DFT results

DFT-HSE06 predicts that the complex formed by a W dopant on an In site and a Ga vacancy in InGaZnO₄ (IGZO) [#10] (Ga and Zn ordered in rows, charge +1, spin 1/2, on the In site with 6 O at a mean 2.19 Å, about C1 symmetry, nucleus: Zn with 4 O at 1.94 to 2.00 Å, 1.97 Å from the atom with the most spin) (remark: not fully relaxed; the isotropic part lacks core polarization) has an isotropic part of the zinc-67 hyperfine coupling of -17.3 MHz and an axial component (A∥ − A_iso)/2 of the ⁶⁷Zn hyperfine tensor of -1.95 MHz.

DD-PBE0 on HSE06 geometries gives a N dopant on an O site in ZnO (zinc(II) oxide) (charge +2, spin 1/2, about Cs symmetry, nucleus: Zn with 3 O at 1.95 to 1.96 Å and 1 N at 2.13 Å, 2.13 Å from the atom with the most spin, mean of 2 alike) (remark: this charge is never the stable one; the isotropic part lacks core polarization) an isotropic part of the zinc-67 hyperfine coupling of 23.3 MHz and an axial component (A∥ − A_iso)/2 of the ⁶⁷Zn hyperfine tensor of 4.64 MHz.